- monoclinic Sr11Ta3O18 (#15), (100) slab: PET-MAD, on structures that it relaxed and DFT didn't (remark: on (100), C next to Sr, H to O) energy barrier for dissociating gaseous CH4 on the surface from a machine learning force field (MLFF), with structures optimised by the same model 0.81 eV, dissociation barrier of adsorbed CH4 (MLIP, on MLIP-relaxed structures) 1.36 eV, ETS for CH4 dissociation (relaxed and evaluated with an ML potential) 0.81 eV, CH4 dissociation final-state energy EFS (adjacent fragments, ML potential energies and geometries) 0.77 eV
- triclinic Pt2SbTe3 (#2), (001) slab: PET-MAD, on structures that it relaxed and DFT didn't (remark: on (001), C next to Sb, H to Te) energy barrier for dissociating gaseous CH4 on the surface from a machine learning force field (MLFF), with structures optimised by the same model 2.27 eV, dissociation barrier of adsorbed CH4 (MLIP, on MLIP-relaxed structures) 2.47 eV, ETS for CH4 dissociation (relaxed and evaluated with an ML potential) 2.27 eV, CH4 dissociation final-state energy EFS (adjacent fragments, ML potential energies and geometries) 1.15 eV
- Rh7In3 (C2/m), (11-2) surface: PET-MAD, on structures that it relaxed and DFT didn't (remark: on (11−2), next to Rh) energy barrier for dissociating gaseous CH4 on the surface from a machine learning force field (MLFF), with structures optimised by the same model 0.40 eV, dissociation barrier of adsorbed CH4 (MLIP, on MLIP-relaxed structures) 0.52 eV, ETS for CH4 dissociation (relaxed and evaluated with an ML potential) 0.40 eV, CH4 dissociation final-state energy EFS (adjacent fragments, ML potential energies and geometries) -0.05 eV